DFT results

| compound | symmetry | case | functional | remark | result |
|---|---|---|---|---|---|
| one N atom replacing one O atom in amorphous In-Ga-Zn oxide (In:Ga:Zn atomic ratio 5:1:6) | - | at an O site originally bonded to Zn at 2.02 Å, In at 2.14 Å, Zn at 2.24 Å, In at 2.36 Å | HSE06 (relaxed in HSE06) | a learned potential made the glass; not checked against measurements, and a related check on crystals missed; one site in one model | transition level ε(0/+) measured down from the CBM 0.00 eV; transition level ε(-/0) measured down from the CBM 0.54 eV; transition level ε(-/+) measured from the VBM 2.01 eV; transition level ε(0/+) measured from the VBM 2.28 eV; transition level ε(-/0) measured from the VBM 1.74 eV |
| pristine Ru(0001) | - | surface Ru atom (bonded to 9 Ru, and to C and Si of the adsorbate; 0.1 Å above the adsorbate-free surface's top heavy atom) beside the adsorbed product of the step SiMe3* → SiMe2* + Me* (earlier: SiMe3(NMe2) dissociates at its bond to NMe2), coverage 0.99 per nm² | r2SCAN+rVV10 | the product may have lower forms | length of the shortest ruthenium–ruthenium bond 2.60 Å; longest Ru–Ru bond length 2.76 Å; Ru–C bond length to the adsorbate 2.56 Å; Ru–Si bond length to the adsorbate 2.64 Å |
| gas-phase dissociative electron attachment e⁻ + SiH(NEt2) → SiH⁻ + NEt2 | - | - | CCSD(T)//ωB97X-D3(BJ) | not checked against measurements | 0 K thermochemical limit for the reaction 2.84 eV |
| Cu2O(100) with bridging OH at an areal density of 5.6/nm², standing in for copper's native oxide | - | reaction O-[C3H9Si]* + MoCl5 → O-MoCl4* + [C3H9Si]Cl at a full inhibitor layer of (dimethylamino)trimethylsilane (bound by SiMe3(NMe2) + H* → SiC3H9* + C2H7N; 2.8 per nm²), 1.43 nm² cell, gas at 10 Pa | transition-state theory on optB88-vdW//r2SCAN+rVV10 | not checked against measurements; an unconfirmed saddle; its electronic state is in doubt; the adsorbed precursor is ionized, so this holds only at about one per cell; with estimated vibrations | log10 k_fwd (k_fwd in s⁻¹, adsorbed reactant) at 400 °C -9.6 |
| TiF* → Ti* + F* step on the mixed N–Ti-terminated TiN(100) slab | - | - | rev-vdW-DF2 | - | breaking Ti-F bond distance at the TS 4.01 Å; magnitude of the TS imaginary frequency with the slab atoms held fixed 79 cm^-1; Bader charge on the adsorbate in the transition state (net) -0.09 e; ZPE difference between transition state and initial state -0.02 eV |
| NH3(ads) on a-SiO2, OH site density 4.1 /nm² | - | coverage 0.69 per nm², intact | r2SCAN+rVV10 | this method missed its lab check; one small patch, and a learned potential made the glass; the surface is metastable, as it has a lower form | adsorption energy E_ads (negative = exothermic) -0.90 eV |
| c-BN | - | V_B defect, charge -2, spin 1/2, about C3v symmetry, nucleus: N with 4 B at 1.56 to 1.59 Å, 2.44 Å from the atom with the most spin, mean of 3 alike | DD-PBE0 on HSE06 geometries | - | isotropic part of the nitrogen-14 hyperfine tensor 8.25 MHz; b(¹⁴N) in A∥ = a + 2b 2.54 MHz; ¹⁴N quadrupole coupling constant e²qQ/h 0.09 MHz; Voronoi spin population of the atom 0.040 electrons |
| pristine Co(0001) | - | F atom (in F4S; bonded to S, and to Co of the surface) of reacted SF6 (split into F4S (on Co) and 2 × F (on Co)), coverage 1.19 per nm² | r2SCAN ΔSCF on r2SCAN+rVV10 geometries | not checked against measurements; other products may be lower | F 1s binding energy shift relative to F bonded to S in gas-phase SF6 (work function of the adsorbate-free surface added) -5.32 eV; F 1s XPS shift due to initial-state effects, relative to S-bound F in SF6 vapor, after adding the work function of the surface without adsorbate -1.52 eV; final-state relaxation contribution to the F 1s chemical shift from fluorine bonded to sulfur in the free SF6 molecule, vacuum-referenced by adding the adsorbate-free surface's work function -3.80 eV |
| F–K pair (neutral atoms, isolated) | - | lowest electronic state found, relative to the separate atoms | scalar-relativistic PBE0 | not checked against measurements | pair interaction energy at an interatomic distance of 0.125 Å 8770.8 eV; pair interaction energy at an interatomic distance of 0.15 Å 6457.1 eV; pair interaction energy at an interatomic distance of 0.2 Å 3787.7 eV; pair interaction energy at an interatomic distance of 0.25 Å 2376.4 eV; pair interaction energy at an interatomic distance of 0.3 Å 1579.7 eV; pair interaction energy at an interatomic distance of 0.35 Å 1107.2 eV |
| W | Im-3m | Pd on W's site at the 1/2⟨111⟩ 71° mixed dislocation, Burgers vector 1/2⟨111⟩, line along ⟨111⟩, glide plane (110), one defect per 8.2 Å of line | GGA-PBEsol | - | bulk value of the shortest Pd bond length 2.75 Å; q_Löwdin(Pd), bulk 0.34 e |
| β-Ga2O3 | C2/m | S on O's site, on the 4i site with 3 Ga neighbours at a mean 1.91 Å, with the pure elements as reservoirs | HSE | an unsure finite-size correction; not checked against measurements | defect formation energy of the +6 charge state for E_F at the valence band edge -5.28 eV |
| aqueous conversion of [Fe(C10H12N2O8)(H2O)]⁻ (pentagonal bipyramidal, sextet, ligand bound by 2 amine N and 4 carboxyl O) to [Fe(C10H12N2O8)]⁻ (octahedral, sextet, ligand bound by 2 amine N and 4 carboxyl O) | - | balanced by liquid water; ligand, in any protonation state: ethylenediaminetetraacetate | ωB97M-V/SMD//B3LYP-D4 with no outer waters | not checked against measurements; a ligand is largely a radical, so the oxidation state is only formal | ΔG°(25 °C) -5.4 kJ mol⁻¹ |
| additional aluminum atom in the amorphous GeO2 matrix | - | charge +3, Fermi level at mid-gap, mean over cells' lowest sites | HSE06 on r2SCAN geometries | not checked against measurements; a learned potential made the glass | incorporation energy relative to an isolated Al atom -6.17 eV |
| MeOH adsorbed on Si(100)-(2×1), with one F on each dimer atom | - | coverage 0.85 per nm², intact | r2SCAN+rVV10 | - | net Bader charge of the adsorbate 0.04 e; vacuum level shift upon adsorption -0.72 eV |
| dissociative electron ionisation of an isolated GaOCl molecule into GaCl⁺, atomic oxygen and 2 outgoing electrons | - | - | ωB97M-V//ωB97X-D3(BJ) | not checked against measurements | 0 K thermochemical limit for the reaction 12.81 eV |
| free-standing (001) slab of tetragonal (P42/nmc) HfO2 with 6 cation layers | - | indexed on a 3.6 × 3.6 × 5.2 Å cell, with 4 H2O taken up on each face per 25 Å² cell | HSE06 on r2SCAN+rVV10 geometries | not checked against measurements; the film left that phase as it relaxed, and what it became depends on the search; some molecules are loosely bound and turn easily; sensitive to the arrangement of H | unsigned vacuum potential jump ΔV_vac between opposite faces 1.29 eV |